Computed values

r2SCAN run on Sc₅Rh₂Ga₅ (space group Immm) finished: interband ε2 (0.5 eV) = 37, interband ε2 (0.75 eV) = 33, interband ε2 (1 eV) = 33, interband ε2 (1.25 eV) = 26, interband ε2 (1.5 eV) = 25, interband ε2 (2 eV) = 19
r2SCAN run on SrAg₃Au₂ (space group P6/mmm) finished: absorption of a small sphere in water (400 to 700 nm) = 42 μm²/μm³, absorption of a small sphere in water (700 to 1350 nm) = 5.8 μm²/μm³
r2SCAN run on Ca₂Ir₄AlSi₃ (space group P4̄m2) finished: width of hyperbolic range = 0.00 eV, mean interband ε2 from 800 to 2500 nm = 37
r2SCAN+rVV10 shifted to the HSE06 gap run on MgScInCl₆ (space group P3̄1c) finished: onset of direct absorption at 1 per μm = 3.84 eV, calculated onset above band gap = 0.24 eV, onset of direct absorption at 10 per μm = 3.95 eV, direct absorption at 589 nm = 0.00 per μm, efficiency of an ideal solar cell 0.5 μm thick by direct absorption = 0.2 %